Simulation summary

compound	system	method	remark	stable charge across the gap of 4H-SiC [e]
C on Si's site near the interface of nitrided SiO2 on the polar faces of 4H-SiC	depth 5.8 Å into 4H-SiC measured from interface 1, the (0001) Si face of 4H-SiC facing nitrided SiO2	r2SCAN meta-GGA	one site in one model; shallow levels aren't counted	0.00